a mean-field microkinetic model on RPBE//rev-vdW-DF2 (worse than guessing on published processes) run on thermal Ru ALD on Ru(0001) using Ru(C6H6)(chd) followed by CH3CH2OH, doses: 10 Pa for 2 s then 100 Pa for 10 s, with 5 s purges, chd: 1,3-cyclohexadiene (remark: this model missed its lab check; the model has no sink for the precursor's carbon, so any that stays limits growth; no growth of Ru; that may be false, as this functional puts deposition too far uphill) finished: net per-cycle Ru growth at 100 °C = 0.00 atoms/nm², net per-cycle Ru growth at 200 °C = 0.00 atoms/nm², net per-cycle Ru growth at 300 °C = 0.00 atoms/nm², net per-cycle Ru growth at 400 °C = 0.00 atoms/nm²